Calculated properties

* Be2Cd3STe4 (Imm2), at 2 GPa: r2SCAN static dielectric constant 10.2
* rhombohedral Sc₂ZnSnO₆ (R3, No. 146), ε_[0001] = -2%, uniaxial: r2SCAN static dielectric constant 16.2
* Cu2ZnI2Cl2 (Cmm2): PBEsol static dielectric constant 7.1
* orthorhombic Mg₂Cd₂HgSe₅ (Imm2, No. 44): r2SCAN static dielectric constant 10.3
* trigonal BaPbWO₆ (P312, No. 149): PBEsol static dielectric constant 26.4
* monoclinic SrAsPN₄ (Cc, No. 9), at the lattice parameters of CaAsPN₄: PBEsol static dielectric constant 10.4
* trigonal YHgO₆I (P312, No. 149), at the lattice parameters of AcHgO₆I: r2SCAN+D3(BJ) static dielectric constant 40.6
* Zn2Sc3InO8 (R-3m): r2SCAN+D3(BJ)-ATM static dielectric constant 14.0
* CsLuSe2 (P63/mmc), on the lattice of CsLuS2: r2SCAN+D3(BJ)-ATM static dielectric constant 10.2
* orthorhombic ordered In₀.₂₅Al₀.₇₅P (Pmm2, No. 25): r2SCAN static dielectric constant 10.2
* rhombohedral RbBrF₂ (R3̄m, No. 166), biaxially strained by -1.5% in the (0001) plane: r2SCAN+D3(BJ) static dielectric constant 4.9
* ferroelectric LiNbO3 (R3c): r2SCAN static dielectric constant 34.3; vs expt.: static permittivity = 28 (single crystal, 298 K, component along modulating field)
* Ba2MgSe2I2 (I4/mmm), on the lattice of Ba2MgS2I2: r2SCAN static dielectric constant 14.5
* tetragonal Ba₂OTe (P4/nmm, No. 129), under +3% shear between [001] and [100]: PBEsol static dielectric constant 17.3
* ecandrewsite (ZnTiO₃), +2.25% [0001] uniaxial strain, lateral dimensions fixed: PBEsol static dielectric constant 28.2; vs expt.: unstrained ZnTiO3 (ilmenite, R-3): static permittivity = 19 (ceramic, microwave, 10 GHz)
* monoclinic LuScSe₂O₆F₂ (Pm, No. 6): PBEsol static dielectric constant 10.2